When V5Al4 [I4/mmm] (-0.5% biaxial strain in the (110) plane) is calculated with MACE-MPA-0 (machine-learned potential), the elastic strain energy is 0.430 meV/atom and the mean in-plane stress (negative in compression) is -0.990 GPa. When AgZnGaS3 [Cm] (+2% biaxial strain in the (001) plane, other dimensions held) is calculated with HSE06, the electron effective mass m* is 0.19 m₀. We ran PBEsol on Au2CoSn [P4/mmm] and found that its cell volume per atom is 17.1 A^3/atom. When Y3Ga2SiGe [Cm] is calculated with HSE06, the heat of formation is -0.82 eV per atom.